compound  symmetry  case  method  remark  ionization potential [eV]
KLi<sub>2</sub>Sb  Pmmn, #59  (100) surface, 14.2 Å thick film  HSE06  -  4.11
ordered In<sub>0.5</sub>Ga<sub>0.5</sub>P  P3m1, #156  (11-20) surface, 8.0 Å thick film  r²SCAN+D4  -  5.65
monoclinic GeO<sub>2</sub>  -  (001) surface, 7.0 Å thick film  r²SCAN+rVV10  -  8.08
SrSn2Te3  P-3m1  (11-20) surface, 9.0 Å film  PBEsol  -  4.31
NaFeF3  Pnma  (100) surface, 5.7 Å film  r²SCAN  -  3.93
YCoSn  Pnma, #62  (100) surface, 3.6 Å thick film  HISS+SOC  doubtful: this k-mesh is coarse for a metal  3.77
Be2HgZnTe4  P3m1  (11-20) surface, 10.4 Å film  PBEsol  -  5.04
AgTlI<sub>2</sub>  I4/mcm, #140  (100) surface, 8.2 Å thick film  PBEsol  -  5.85
CaV<sub>2</sub>O<sub>6</sub>  C2/c, #15  (001) surface, 8.3 Å thick film  r²SCAN  -  7.07
K2NaSbO4  I-4  (100) surface, 9.2 Å film  HSE06  -  7.18
ordered Ga<sub>0.6</sub>Al<sub>0.4</sub>Sb  C2, #5  (100) surface, 9.7 Å thick film  HISS  -  5.31
Ba2ZnSn  P21/m  (010) surface, 12.0 Å film  r²SCAN  -  2.61
AlOCl  Pca2<sub>1</sub>, #29  freestanding sheet, 1 layer thick  rMS-RPBEl  -  8.19
Na<sub>3</sub>LuCl<sub>6</sub>  R-3, #148  (10-10) surface, 8.1 Å thick film  r²SCAN  -  7.25
NaAgC<sub>2</sub>  P4/mmm, #123  (110) surface, 7.9 Å thick film  TASK  -  5.56
CuHfNS  R-3m, #166  (11-20) surface, 7.2 Å thick film  r²SCAN  -  5.35